## Sc3Ga5O12 (Ia-3d, cubic)
an optimally tuned hybrid (PBE-based, with a spin-orbit correction) results
calculated energy difference ΔEg between the smallest direct and fundamental band gaps using the optimally tuned (OT) hybrid: 0.00 eV